First-principles data

Calculations on the (111) surface of MnRh2O4 (space group Fd-3m) with r2SCAN+U yield a surface energy γ of 1.63 J m-2.